First-principles data

formula	space group	case	theory	remark	result
monoclinic hafnium dioxide	P21/c, #14	(Cu_{i}–Ca_{Hf}) defect complex, charge -3, atom: O with 2 Hf at 2.05 to 2.06 Å, 1 Cu at 2.07 Å, 1 Ca at 2.28 Å and 1 O at 2.51 Å, 2.1 Å from the defect	PBEsol ΔSCF on r2SCAN geometries	such values missed their lab check	O 1s XPS chemical shift vs. the equivalent site in the defect-free crystal -1.24 eV; O 1s core-level binding energy shift relative to the average over O sites in the perfect crystal -1.48 eV
HfO2 on In3GaZn2O8 (both amorphous)	-	O atom (bonded to 4 Hf at 2.10 to 2.17 Å; 3.4 Å from the defect's centre; 5.7 Å into the amorphous HfO2 from the interface) at interstitial H (charge +1; 5.6 Å into the amorphous HfO2 from the interface) in a stack	PBEsol ΔSCF on HSE06 geometries	atoms' shifts narrowly missed their lab check; one small model of the interface	O 1s binding energy shift with respect to the same atom without the defect 0.34 eV; contribution of initial-state effects to the oxygen 1s XPS shift compared with the same atom without the defect 0.31 eV; contribution of final-state screening to the oxygen 1s XPS shift compared with the same atom without the defect 0.03 eV
clean (111) surface of aluminum	-	O atom (bonded to 3 Al of the surface; one of 2 alike) of the adsorbed product of the step O2 → O* + O* (O2 dissociates at its O-O bond), areal coverage of 0.91 per square nanometer	r2SCAN ΔSCF on r2SCAN+rVV10 geometries	not checked against measurements; the product may have lower forms	E_B(O 1s) + Φ(adsorbate-free surface) − E_B(O 1s of O bonded to 2 H in gas-phase H2O) -4.84 eV; O 1s binding-energy shift excluding final-state relaxation, with the pre-adsorption surface work function added (reference: O bonded to 2 H in gas-phase H2O) 0.33 eV; final-state (FS) term of the O 1s CLS (ref. O bound to 2 H in H2O gas, adsorbate-free surface WF added) -5.17 eV
SiO2 on InGaZnO4 (both amorphous)	-	O atom (bonded to 2 Ga at 1.82 to 1.88 Å and 1 Zn at 1.94 Å; 2.8 Å from the defect's centre; 5.6 Å into the amorphous InGaZnO4 from the interface) at an O vacancy with added F (charge +1; 6.4 Å into the amorphous InGaZnO4 from the interface) in a stack	r2SCAN ΔSCF on HSE06 geometries	atoms' shifts narrowly missed their lab check; one small model of the interface	O 1s binding energy shift with respect to the same atom without the defect 0.80 eV
Si4O5N2-on-silicon system with (001) substrate orientation	-	O atom (bonded to 2 Si at 1.60 to 1.61 Å with an angle of 142°; 3.5 Å from the defect's centre; 4.2 Å into the amorphous Si4O5N2 from the other interface) at an N dangling bond (backed by two Si) with O in place of the N (charge 0; 3.6 Å into the amorphous Si4O5N2 from the interface) in a stack	PBEsol ΔSCF on HSE06 geometries	atoms' shifts narrowly missed their lab check; one small model of the interface	O 1s binding energy shift with respect to the same atom without the defect -0.12 eV; contribution of initial-state effects to the oxygen 1s XPS shift compared with the same atom without the defect -0.17 eV; contribution of final-state screening to the oxygen 1s XPS shift compared with the same atom without the defect 0.05 eV
amorphous Si2N2O surface bearing 1.7 NH2, 3.4 OH and 3.4 NH nm⁻²	-	O atom (in O2; bonded to O; accepting an H bond from N) of reacted O3 (split into O2 (on Si) and H2NO (with NH2 from the slab, with no bond to the surface)), areal coverage of 0.85 per square nanometer	r2SCAN ΔSCF on r2SCAN+rVV10 geometries	not checked against measurements; one small patch, and a learned potential made the glass; the surface is metastable, as it has a lower form; other products may be lower; less sure, as electrons probably drifted into a level that the hole pulls down	O 1s BE shift relative to gas-phase O3, O bonded to 2 O -10.28 eV; screening contribution to the O 1s CLS vs. O bonded to 2 O in gas-phase O3 -3.19 eV
W(001)/orthorhombic Hf0.5Zr0.5O2/W(001) stack with 6.0 extra O atoms per nm²	-	O atom (bonded to 1 Si at 1.65 Å, 2 Hf at 2.35 to 2.54 Å and 1 Zr at 2.40 Å; bonded to the added Si; 4.1 Å into the orthorhombic Hf0.5Zr0.5O2 from the electrode's outer plane that the polarization points towards) at Si on Zr's site (3.5 Å into the orthorhombic Hf0.5Zr0.5O2 from the electrode's outer plane that the polarization points towards) in a stack	r2SCAN ΔSCF	atoms' shifts narrowly missed their lab check; one small model of the interface; the stack has a lower, rebuilt form; atoms move off their sites; the shift's zero is unsure by a few tenths of an eV	O 1s BE shift with respect to the mean pristine orthorhombic Hf0.5Zr0.5O2 line between 3 and 5.5 Å from the metal 1.69 eV
a-In–Ga–Zn–O with cation ratio In:Ga:Zn = 2:1:2	-	O atom (neighbours Zn at 1.97 Å (which has 4 O), In at 2.04 Å (6 O), In at 2.09 Å (5 O)), defect-free, melt-quenched sample 6	LAK ΔSCF on r2SCAN geometries	not checked against measurements; a learned potential made the glass	O 1s XPS binding energy shift vs. the mean over O atoms in the defect-free film -0.76 eV
a-InGaO (In:Ga = 2:1)	-	O atom (neighbours Ga at 1.95 Å (which has 5 O), In at 2.11 Å (5 O), Ga at 2.17 Å (4 O), In at 2.26 Å (6 O); 2.43 Å from the defect) at an O vacancy with one H 2.8 Å away (charge -1; as H on metal; the missing O was bonded to 2 In and 2 Ga; the metals nearest to the vacant site are In at 1.8 Å, Ga at 1.9 Å, In at 2.2 Å, Ga at 2.5 Å and Ga at 3.6 Å)	HSE06 ΔSCF on r2SCAN geometries	not checked against measurements; a learned potential made the glass; metals trap two of the electrons, and in HSE06 such forms are almost never as stable as charge +1; includes a lasting rearrangement of the glass; without the cell's charged background, about 0.2 eV higher per unit of positive charge	O 1s XPS binding energy shift vs. the mean over O atoms in the defect-free film -0.20 eV
(0001) surface of β-Si3N4 with NH2 and NH coverages of 6.0 and 6.0 nm⁻²	-	O atom (in Cl2OV; bonded to V) of the adsorbed product of the step N-H* + VOCl3 → N-VOCl2* + HCl, areal coverage of 0.67 per square nanometer	PBEsol ΔSCF on r2SCAN+rVV10 geometries	not checked against measurements; the product may have lower forms; less sure, as electrons probably drifted into a level that the hole pulls down	O 1s binding energy shift relative to O bonded to V in gas-phase VOCl3 -3.48 eV
SiO2 on (1-100) GaN	-	O atom (bonded to 1 Si at 1.60 Å and 1 Ga at 1.83 Å with an angle of 124°; 3.6 Å from the defect's centre; 0.7 Å into the amorphous SiO2 from the interface) at an N vacancy with added 2 H (charge +1; 0.3 Å into the amorphous SiO2 from the interface) in a stack	HSE06 ΔSCF	atoms' shifts narrowly missed their lab check; one small model of the interface; atoms move off their sites; a lower structure may be missing	O 1s binding energy shift with respect to the same atom without the defect 0.45 eV
hydroxylated hexagonal La2O3(0001), with 10.0 OH per nm²	-	surface O atom (bonded to H and 2 La, and to Al of the adsorbate; 0.2 Å above the adsorbate-free surface's top heavy atom) beside the adsorbed product of the step O-AlMeCl* + H2O → O-AlCl(OH)* + CH4 (earlier: AlMe2Cl monomer binds at O-H and loses Me as CH4), coverage 0.83 per nm²	PBEsol ΔSCF on r2SCAN+rVV10 geometries	its lab check passed, but had no case like this; one of several forms of this termination; the surface is metastable, as it has a lower form; the substrate's O line converged slowly; the product may have lower forms; a little less sure, as it converged slowly	O 1s core-level shift with respect to the substrate line 3.35 eV
a-GaZnO (Ga:Zn = 1:1)	-	O atom (neighbours Ga at 1.84 Å (which has 4 O), Ga at 1.93 Å (5 O), Zn at 2.12 Å (3 O), Zn at 2.23 Å (4 O); 2.57 Å from the defect) at interstitial H (charge -1; as H on metal; nearest metals Zn at 1.7 Å, Zn at 1.7 Å, Zn at 2.8 Å, Zn at 3.1 Å and Ga at 3.2 Å)	HSE06 ΔSCF on r2SCAN geometries	not checked against measurements; a learned potential made the glass; usually not the lowest form at this charge; without the cell's charged background, about 0.2 eV higher per unit of positive charge	O 1s XPS binding energy shift vs. the mean over O atoms in the defect-free film -0.47 eV
HfZrO4	Pc	C on O's site next to La on Hf's site, polar orthorhombic phase, Hf and Zr in alternate (001) planes, charge -1, on the O site with 2 Hf at 2.12 to 2.24 Å and 2 Zr at 2.15 to 2.26 Å, atom: O with 1 Zr at 2.02 Å, 1 Hf at 2.05 Å and 1 La at 2.29 Å, 2.3 Å from the defect	PBEsol ΔSCF on r2SCAN geometries	such values missed their lab check	O 1s XPS chemical shift vs. the equivalent site in the defect-free crystal -0.43 eV; O 1s core-level binding energy shift relative to the average over O sites in the perfect crystal -0.66 eV
Hf0.5Zr0.5O2/SiO2 gate stack on Si(001)	-	O atom (bonded to 1 Si at 1.59 Å and 1 Zr at 1.98 Å with an angle of 170°; 2.4 Å from the defect's centre; 0.1 Å into the amorphous SiO2 from the SiO2/Hf0.5Zr0.5O2 interface nearest the channel's lower face) at interstitial H (charge -1; 1.6 Å into the amorphous Hf0.5Zr0.5O2 from the SiO2/Hf0.5Zr0.5O2 interface nearest the channel's lower face) in a stack	HSE06 ΔSCF	atoms' shifts narrowly missed their lab check; one small model of the interface; includes a wider rearrangement of the stack	O 1s binding energy shift with respect to the same atom without the defect -0.32 eV
a-In–Ga–Zn–O with cation ratio In:Ga:Zn = 1:4:1	-	O atom (neighbours Ga at 1.90 Å (which has 4 O), Ga at 1.91 Å (5 O), In at 2.18 Å (5 O)), defect-free, melt-quenched sample 5	LAK ΔSCF on r2SCAN geometries	not checked against measurements; a learned potential made the glass	O 1s XPS binding energy shift vs. the mean over O atoms in the defect-free film 0.30 eV
amorphous HfO2 on monolayer MoS2	-	O atom (bonded to 3 Hf at 1.98 to 2.20 Å; 2.4 Å from the defect's centre; 2.6 Å into the amorphous HfO2 from the interface) at an O dangling bond (backed by three Hf) (charge -1; 1.5 Å into the amorphous HfO2 from the interface) in a stack	r2SCAN ΔSCF on HSE06+D3(BJ) geometries	atoms' shifts narrowly missed their lab check; one small model of the interface	O 1s CLS vs. mean BE inside defect-free a-HfO2 -0.65 eV
a-In–Ga–Zn–O with cation ratio In:Ga:Zn = 1:2:1	-	O atom (neighbours Ga at 1.82 Å (which has 4 O), Ga at 1.86 Å (4 O), In at 2.18 Å (5 O)), defect-free, melt-quenched sample 5	LAK ΔSCF on r2SCAN geometries	not checked against measurements; a learned potential made the glass	O 1s XPS binding energy shift vs. the mean over O atoms in the defect-free film 0.50 eV
a-InZnO (In:Zn = 1:1)	-	O atom (of those within 4 Å) whose 1s level changes most at an O vacancy (charge 0)	LAK ΔSCF on r2SCAN geometries	not checked against measurements; a learned potential made the glass; some sites may ionize in a larger cell; some sites aren't minima in HSE06; some sites include a lasting rearrangement of the glass	O 1s core-level shift (CLS) from the mean O 1s binding energy of the defect-free film, averaged over the 7 sites with 1 In and 3 Zn nearest neighbours 0.12 eV
a-In–Ga–Zn–O with cation ratio In:Ga:Zn = 5:1:3	-	O atom (of those within 4 Å) whose 1s level changes most at an O vacancy (charge 0)	HSE06 ΔSCF on r2SCAN geometries	not checked against measurements; a learned potential made the glass; some sites may ionize in a larger cell; some sites aren't minima in HSE06	O 1s BE shift vs. the defect-free film's O mean (average of 21 sites) -0.17 eV; O 1s BE shift vs. the defect-free film's O mean (lowest of 21 sites) -1.10 eV; highest of 21 site-resolved oxygen 1s binding-energy shifts, with the oxygen mean in the defect-free film taken as zero 0.59 eV; O 1s ΔBE spread (1σ over 21 sites) 0.38 eV; O 1s core-level shift (CLS) from the mean O 1s binding energy of the defect-free film, averaged over the 6 sites with 2 In and 1 Ga nearest neighbours -0.13 eV; O 1s core-level shift (CLS) from the mean O 1s binding energy of the defect-free film, averaged over the 5 sites with 3 In and 1 Zn nearest neighbours -0.35 eV
Al2O3 on SiO2 (both amorphous)	-	O atom (bonded to 3 Al at 1.73 to 1.88 Å; 3.7 Å from the defect's centre; 5.4 Å into the amorphous Al2O3 from the other interface) at an O vacancy (charge 0; 4.4 Å into the amorphous Al2O3 from the interface) in a stack	HSE06 ΔSCF	atoms' shifts narrowly missed their lab check; one small model of the interface; includes a wider rearrangement of the stack; atoms move off their sites	O 1s binding energy shift with respect to the same atom without the defect 0.78 eV
HfO2/SiO2 gate stack on Si(001)	-	O atom (bonded to 1 Si at 1.61 Å and 2 Hf at 2.15 to 2.32 Å; 3.3 Å from the defect's centre; 0.4 Å into the amorphous HfO2 from the SiO2/HfO2 interface nearest the channel's lower face) at Si on Hf's site (charge 0; 1.9 Å into the amorphous HfO2 from the SiO2/HfO2 interface nearest the channel's lower face) in a stack	PBEsol ΔSCF on HSE06 geometries	atoms' shifts narrowly missed their lab check; one small model of the interface; includes a wider rearrangement of the stack; includes this model's interface dipole	O 1s core-level shift (CLS) referenced to the mean binding energy within the a-SiO2 on the channel's upper side in the absence of the defect -0.96 eV; initial-state ΔE_B of O 1s relative to the mean line in amorphous SiO2 on the channel's upper surface without the defect -0.34 eV; ΔE_FS(O 1s) relative to the mean line in defect-free amorphous SiO2 on the channel's upper face -0.62 eV
a-InZnO (In:Zn = 2:1)	-	O atom (of those within 4 Å) whose 1s level changes most at an O vacancy (charge +2)	LAK ΔSCF on r2SCAN geometries	not checked against measurements; a learned potential made the glass; without the cell's charged background, about 0.2 eV higher per unit of positive charge; some sites aren't minima in HSE06; some sites include a lasting rearrangement of the glass	O 1s BE shift vs. the defect-free film's O mean (average of 35 sites) 0.25 eV; O 1s BE shift vs. the defect-free film's O mean (lowest of 35 sites) -0.97 eV; highest of 35 site-resolved oxygen 1s binding-energy shifts, with the oxygen mean in the defect-free film taken as zero 1.08 eV; O 1s core-level shift (CLS) from the mean O 1s binding energy of the defect-free film, averaged over the 4 sites with 2 In and 1 Zn nearest neighbours 0.02 eV; O 1s core-level shift (CLS) from the mean O 1s binding energy of the defect-free film, averaged over the 3 sites with 2 In and 2 Zn nearest neighbours 0.09 eV; avg. ΔBE(O 1s) (4 sites bonded to 3 In, vs. mean O BE of the defect-free film) 0.20 eV
GeO2-on-germanium system with (001) substrate orientation	-	O atom (bonded to 2 Ge at 1.75 to 1.87 Å with an angle of 106°; 2.2 Å from the defect's centre; 2.0 Å into the amorphous GeO2 from the interface) at interstitial H (charge -1; 0.1 Å into the amorphous GeO2 from the interface) in a stack	PBEsol ΔSCF on HSE06 geometries	atoms' shifts narrowly missed their lab check; one small model of the interface; includes a wider rearrangement of the stack; atoms move off their sites	O 1s CLS vs. mean BE inside defect-free a-GeO2 -1.62 eV; initial-state part of ΔE_B(O 1s) w.r.t. the mean E_B of interior sites in amorphous GeO2 with the defect absent -1.10 eV; O 1s CLS, screening part (ref. mean line inside defect-free a-GeO2) -0.52 eV
SiO2(101) (α-cristobalite, single SiOH: 4.9 nm⁻²)	-	O atom (in CH3AlClO3; bonded to O and C; accepting an H bond from O) of the adsorbed product of the step O-AlMeCl* + O3 → O-AlCl(CH2-OOOH)* (earlier: AlMe2Cl monomer binds at O-H and loses Me as CH4), areal coverage of 0.61 per square nanometer	PBEsol ΔSCF on r2SCAN+rVV10 geometries	not checked against measurements; the product may have lower forms	O 1s BE shift (reference: O attached to O in O3 vapor) -1.78 eV
amorphous In-Zn oxide (In:Zn = 1:3)	-	O atom (neighbours Zn at 1.92 Å (which has 4 O), Zn at 1.94 Å (5 O), In at 2.12 Å (5 O), In at 2.23 Å (6 O)), defect-free, quenched sample 7	r2SCAN ΔSCF	not checked against measurements; a learned potential made the glass	O 1s XPS binding energy shift vs. the mean over O atoms in the defect-free film 0.18 eV
HfO2 on In2O3 (both amorphous)	-	O atom (bonded to 1 Al at 1.82 Å and 2 In at 2.09 to 2.28 Å; bonded to the added Al; 3.2 Å into the amorphous In2O3 from the interface) at Al on In's site with added H (charge +3; 4.1 Å into the amorphous In2O3 from the interface) in a stack	HSE06 ΔSCF	atoms' shifts narrowly missed their lab check; one small model of the interface; includes a wider rearrangement of the stack	O 1s binding energy shift with respect to the same atom without the defect 1.01 eV
amorphous Al2O3 on amorphous InGa3Zn2O8	-	O atom (bonded to 2 Ga at 1.82 to 2.10 Å, 1 Zn at 2.01 Å and 1 In at 2.24 Å; 4.6 Å from the defect's centre; 4.6 Å into the amorphous InGa3Zn2O8 from the interface) at an O vacancy (charge +2; 6.5 Å into the amorphous InGa3Zn2O8 from the interface) in a stack	r2SCAN ΔSCF on HSE06 geometries	atoms' shifts narrowly missed their lab check; one small model of the interface; includes a wider rearrangement of the stack; atoms move off their sites	O 1s CLS vs. mean BE inside defect-free a-InGa3Zn2O8 0.40 eV
HfO2 on Al2O3 (both amorphous)	-	O atom (bonded to 1 H at 0.98 Å and 2 Hf at 2.17 to 2.26 Å; bonded to the added H; 2.1 Å into the amorphous HfO2 from the interface) at interstitial H (charge +1; 1.9 Å into the amorphous HfO2 from the interface) in a stack	PBEsol ΔSCF on HSE06 geometries	atoms' shifts narrowly missed their lab check; one small model of the interface; includes a wider rearrangement of the stack	O 1s CLS vs. mean BE inside defect-free a-HfO2 1.55 eV; initial-state part of ΔE_B(O 1s) w.r.t. the mean E_B of interior sites in amorphous HfO2 with the defect absent 0.91 eV; O 1s CLS, screening part (ref. mean line inside defect-free a-HfO2) 0.64 eV
non-crystalline InGaZnO4 formed by cooling at 270 kelvin per picosecond	-	O atom (neighbours Zn at 1.94 Å (which has 4 O), Zn at 2.05 Å (4 O), In at 2.07 Å (5 O), Zn at 2.13 Å (4 O); 1.94 Å from the defect) at an O vacancy (charge +2; the missing O was bonded to 1 In, 1 Ga and 1 Zn; nearest metals Zn at 1.9 Å, In at 2.2 Å, Zn at 2.5 Å, Ga at 3.1 Å and Zn at 3.4 Å)	HSE06 ΔSCF on r2SCAN geometries	not checked against measurements; a learned potential made the glass; includes a lasting rearrangement of the glass; without the cell's charged background, about 0.2 eV higher per unit of positive charge	O 1s XPS binding energy shift vs. the mean over O atoms in the defect-free film 0.18 eV
a-In–Ga–Zn–O with cation ratio In:Ga:Zn = 1:3:6	-	O atom (neighbours Zn at 1.97 Å (which has 4 O), Zn at 2.04 Å (4 O), In at 2.09 Å (5 O), In at 2.33 Å (6 O); 2.45 Å from the defect) at an O vacancy (charge 0; the missing O was bonded to 1 Ga and 3 Zn; nearest metals Ga at 1.4 Å, Zn at 1.7 Å, Zn at 1.8 Å, Zn at 2.5 Å and Zn at 3.5 Å)	HSE06 ΔSCF on r2SCAN geometries	not checked against measurements; a learned potential made the glass	O 1s XPS binding energy shift vs. the mean over O atoms in the defect-free film -0.03 eV
amorphous Al2O3 on amorphous In3GaZn2O8	-	O atom (bonded to 2 Al at 1.93 to 1.98 Å, 1 Zn at 1.98 Å and 1 In at 2.18 Å; 3.0 Å from the defect's centre; 0.5 Å into the amorphous In3GaZn2O8 from the interface) at an In vacancy with added H (charge -2; 2.3 Å into the amorphous In3GaZn2O8 from the interface) in a stack	HSE06 ΔSCF	atoms' shifts narrowly missed their lab check; one small model of the interface; includes a wider rearrangement of the stack; atoms move off their sites	O 1s CLS vs. mean BE inside defect-free a-In3GaZn2O8 -0.60 eV